Calculated properties

We ran PET-OMAD-S (machine-learned potential) on WN (P63mc) and found that its GH is 112.1 GPa, its E_Hill is 300.5 GPa, its total energy with respect to the Pnma structure is 148.4 meV atom⁻¹, its Poisson's ratio νH in the Hill approximation is 0.340, its vL (polycrystal) is 5.688 km/s and its transverse elastic wave velocity in the polycrystal is 2.803 km/s. Measurements on WN (phase not stated) find a Young's modulus of 390 GPa (single crystal).